Crystal & Space group & Case & Method & Theoretical bandgap energy [eV] \\
\hline
AlSiTe & R$\bar{3}$m & - & r²SCAN+rVV10 & 1.1 \\
Ca2GeO4 & Pbam & - & hybrid DFT (HSE06) & 4.6 \\
Mg$_{2}$Si$_{2}$AsP$_{3}$ & C2 & - & hybrid DFT (HSE06) & 1.9 \\
KLaSe$_{2}$ & R$\bar{3}$m & start: r²SCAN & GW (G₀W₀@r²SCAN) & 3.6 \\
CuSc$_{8}$Al$_{7}$F$_{48}$ & P$\bar{1}$ & - & hybrid DFT (HSE06) & 4.2 \\
Sc$_{3}$GaO & Pm$\bar{3}$m & - & hybrid DFT (HSE06) & 0.0 \\
Hg$_{12}$Cd$_{11}$VO$_{24}$ & C2/m & - & r²SCANh & 0.0 \\
Ag$_{16}$InAl$_{8}$B$_{7}$S$_{32}$ & I$\bar{4}$ & - & B3LYP & 3.2 \\